Computed values

According to r2SCAN+rVV10, S/Ir(111) with 1.3 S atoms nm⁻² adsorbed on the originally clean surface (0.76 nm^2 surface supercell) (remark: from a provisional projection) has a mean ICOHP of the intact back bonds to Ir before the modification (surface Ir bonded to 1 S of the added atoms) of -1.53 eV and a mean ICOHP of the intact back bonds to Ir after the modification (surface Ir bonded to 1 S of the added atoms) of -1.37 eV.